Crystal, Symmetry, Functional, Remark, Bulk modulus [GPa]
In2Al2GaSb4As, "Imm2, orthorhombic", GGA-PBEsol, -, 51
In3P2As, Cm, PET-MAD-S 1.6+D3(BJ) (machine-learned potential), -, 64
palladium(IV) oxide, "R-3m, rhombohedral", LDA+U, doubtful: it relaxed to a cell whose proportions differ from the given one's by over 8%, 106
In4GaBP6, C222, GGA-PBEsol, -, 79